DFT results

We ran r2SCAN meta-GGA on a (010) slab of SrLaAgSe₃ in P2₁/m, monoclinic (8.5 Å thin film) and found that its theoretical lowest direct bandgap is 2.079 eV.
We ran HSE06 hybrid DFT on Se substituting for Te in Sr2TeH2 in I4/mmm (1 in 9) and found that its theoretical width of the largest electronic gap close to EF is 2.416 eV and its theoretical gap between the highest occupied and lowest unoccupied levels is 2.416 eV.
When a (101̄0) slab of NiAs-type NbS (14.1 Å thin film) is calculated with PET-OMat-S (machine-learned potential), the specific surface energy is 0.79 J m-2.
We ran r2SCAN meta-GGA on Sr₂Cu₂SbAs in Imma, orthorhombic and found that its theoretical electronic band gap is 0.00 eV.
When a thin film exposing the (110) face of IrCo₂Al (ca. 7 Å thick, outermost aluminum exchanged for gallium) is calculated with HSE06 hybrid DFT, the density of states within about 0.2 eV of the Fermi energy is 0.309 states/eV per atom, the spin polarisation of the electronic states near the Fermi level is 10.94 % and the maximum local spin moment is 1.887 μB.
When the (001) surface of Sr2SiO4 in Fddd (9.7 Å film) is calculated with DFT (PBEsol), the electron affinity is 2.31 eV.
When a two-dimensional crystal of InSbS₂Se in P2₁/m, monoclinic (thickness 1 layer) is calculated with rVV10, the theoretical electronic band gap is 1.39 eV.
We ran vdW-DF2 on a Br atom occupying a S lattice site (site 2 of 4) in wurtz-kesterite Cu₂ZnSiS₄ (site fraction 1/16) and found that its net μ_spin per cell is 0.999 μB and its maximum local spin moment is 0.231 μB.
We ran MS-B86bl on Mg₃AuN in Pm3̄m, cubic and found that its density of states within about 0.4 eV of the Fermi energy is 0.304 states/eV per atom.
We ran PBEsol+DMFT on Pt₂Ni₃Si₂ in C2/m, monoclinic and found that its max. long-lived d moment (PM state) is 0.068 μB, its maximum instantaneous local moment of a d shell is 0.980 μB and its quasiparticle mass renormalisation is 1.251.
When a (100) slab of BaCoNiP₂ in I4̄m2, tetragonal (3.8 Å thin film) is calculated with DFT (PBEsol), the density of states within about 0.2 eV of the Fermi energy is 0.974 states/eV per atom.
We ran r2SCAN+SOC on NbCu₂Zn₃ in P4/mmm, tetragonal and found that its theoretical electronic band gap is 0.00 eV.
When TiNbSi in P6̄2m, hexagonal is calculated with HSE06 hybrid DFT, the theoretical electronic band gap is 0.00 eV.
We ran HSE12 on CdHgZn₂TeSe₃ in Pm, monoclinic (remark: doubtful: it includes the strain energy of another functional's geometry) and found that its energy relative to the composition-weighted average of CdHgZn₂Te₄ and CdHgZn₂Se₄ in their Pm forms is 22.89 meV per atom.
When WC-type NbN is calculated with r2SCAN+SOC, the density of states within about 0.4 eV of the Fermi energy is 0.120 states/eV per atom.
When Ir₄Cu in I4/m, tetragonal is calculated with SevenNet-l3i5 (machine-learned potential), the C44 is 146.1 GPa and the VRH Poisson's ratio is 0.363.